monoclinic As2Se3 in P21/c, Re on As's site, on the 4e site with 3 Se neighbours at a mean 2.43 Å by DD-RSH-CAM => nearest-neighbour Re–As distance, charge state -1 2.42 angstrom, displacement of Re from the lattice site in charge state -1 0.74 angstrom
CuAu-I AlAs2Ga, Re dopant on a Ga site, ordered alloy by HSE06 => nearest-neighbour Re–As distance, charge state -1 2.40 angstrom, displacement of Re from the lattice site in charge state -1 0.02 angstrom